ωB97M-V//ωB97X-D3(BJ) predicts that the gas-phase protolysis Ir(acac)(cod) + HCl → Ir(cod)Cl + Hacac (Hacac: acetylacetone (enol), acac: acetylacetonate, cod: 1,5-cyclooctadiene) (remark: this method missed its lab check on activation energies; the saddle lies below the separated products) has an activation enthalpy at 298 K relative to the separated reactants on the singlet surface of 32.5 kJ/mol.
HISS predicts that interstitial H near the interface of amorphous HfO2 on amorphous InGa3Zn2O8 (0.9 Å into the amorphous InGa3Zn2O8 from interface 1, bonded to 1 O at charge +1, bonded to 1 O at charge -1) (remark: one site in one model; one charge is only metastable; the glass itself may hold the carrier; includes a wider rearrangement of the stack; the H stays a proton, with its electrons on the stack's own atoms; the same calculation in HSE06 missed its lab check) has a (+1/-1) charge transition level above the VBM of amorphous InGa3Zn2O8 of 4.70 eV.
r2SCAN-D4//ωB97X-D3(BJ) predicts that electron-induced dipolar dissociation of gaseous (InF3)2 to InF3⁺ + InF3⁻ (remark: not checked against measurements) has a thermodynamic threshold energy at 0 K of 12.12 eV.
rev-vdW-DF2 predicts that CH2CCHCCH* → CHCCHCCH* + H* on Mo(110) (remark: this method missed its lab check) has a reaction barrier measured from the adsorbed reactant of 0.23 eV and a transition-state energy relative to the gas-phase reactant of -5.77 eV.
rev-vdW-DF2 gives C2H4 adsorbed on Ir(111) precovered with 3.9 C per nm² (1.03 nm² cell) (remark: the search may have missed a lower arrangement of the layer) an adsorbate net charge from Bader charge analysis of -0.07 e, a work function change upon adsorption, ΔΦ of -0.36 eV and a wavenumber of the stiffest harmonic adsorbate mode of 3047 cm⁻¹.
r²SCAN gives interstitial B in 4H-SiC (space group P63mc) (net spin 0 μB at charge +1 and 1 μB at charge 0, in a metastable form at charge +1) (remark: one charge is never the lowest (negative U); such barriers missed their lab check, and real ones can be far lower) a classical electron trapping barrier from configuration-coordinate potential energy curves, defect charge +1 before capture of 0.36 eV, an electron capture barrier from Marcus theory (initial charge state +1) of 0.13 eV, a classical h⁺ capture barrier (CCD curve crossing, q_initial = 0) of 0.58 eV and an E_b (Marcus), hole capture, q = 0 of 0.77 eV.
r2SCAN on r2SCAN+rVV10 geometries gives a C atom (in C4O4W; bonded to O and W, and to Ru of the surface) of reacted W(CO)6 (split into C4O4W (on Al and Ru) and 2 × CO (on Ru)) on bare RuAl(110) (coverage 1.00 per nm²) (remark: other products may be lower) a Q_Bader of C (ground state) of 0.49 e, a final-state Bader charge of C, including the core-hole charge of -0.18 e and a Bader electrons gained by the adsorbate upon core-hole creation (overestimates the charge transfer) of 1.05.
r2SCAN+rVV10 predicts that the polar Pca2₁ phase of ZrO2 with 6.25 cat.% Y and compensating vacancies on 1.56% of O sites (film orientation (001), 0% biaxial strain, Zr30Y2O63 simulation cell, one quasi-random structure) has a mean q_B(Y) of 2.24 e, a mean q_B(Zr) of 2.69 e and a mean q_B(O) of -1.35 e.
r2SCAN+rVV10//rev-vdW-DF2 gives the reaction NH3* + O* → NH2* + OH* on Si-terminated hexagonal MoSi2(10-11) (remark: not checked against measurements) a ΔE_rxn (species adsorbed separately) of -0.55 eV.
r²SCAN gives cleavage on the (111) plane of Ag (space group Fm-3m) (cut between atomic planes 2.37 Å apart) (remark: not checked against measurements) a Griffith work of fracture after relaxation in a 1×1 in-plane cell (both fracture surfaces together) of 1.838 J/m^2, a rigid decohesion energy (sum over both surfaces, no relaxation) of 1.841 J/m^2, an ideal cleavage strength (rigid separation) of 12.0 GPa, a separation δ at maximum traction of 0.51 angstrom and an unrelaxed work of separation per bond broken of 0.28 eV.
rev-vdW-DF2 on r2SCAN+rVV10 geometries predicts that one NH3 molecule in hydrogenated amorphous silicon, with 10% H (modelled as H12Si108) (at one cell's bottleneck, in a ring of 10 Si atoms, centred 1.32 Å from the nearest atom of the undisturbed glass, closest contact H to H 1.62 Å) (remark: not checked against measurements; a learned potential made the glass; for the intact gas, which may also react with the glass; a lower path may be missing) has a bottleneck energy of the easiest permeation path through the glass, relative to the permeant in vacuum of 3.14 eV and an activation energy for diffusion, from the most stable site to the top of the easiest path through the glass of 4.32 eV.
ωB97M-V//ωB97X-D3(BJ) predicts that the gas-phase dissociation HfCp2(OH)2⁻ → HfCp2(OH)⁻ + OH (remark: not checked against measurements; more diffuse functions might bind the anion more; the ion is at best metastable) has a reaction energy for dissociation at 0 K of 4.39 eV.